First-principles data

Mg8Zn3GaSe12(100) surface in P1, No. 1 by r2SCAN (remark: may be polar) => specific surface energy 0.49 J/m2
Nb3Cu2Pb2 in Cmmm, No. 65 by r2SCAN => E_form 0.10 eV atom⁻¹
Sb9Te in P-3m1, No. 164 by r²SCAN+D4 => compression modulus 37 GPa
Pb4CuV3O12 in P-3, No. 147 by HSE06 => calculated band gap Eg 2.70 eV
Dy15AsO24 in R3, No. 146 by r2SCAN => elastic shear modulus 62 GPa, elastic modulus 161 GPa
TmLu3Al8 in P3m1, No. 156 by r²SCAN, from the Fermi surface => mean free-carrier plasma frequency ωpl 4.20 eV
Ti2CuHg(001) surface in P4mm, No. 99, slab: large by r2SCAN => ΔE_F* (r2SCAN) 0.05 eV
Al2Cr3N6 in P6322, (10-13) surface by r2SCAN (remark: may be polar) => specific surface energy 2.36 J/m2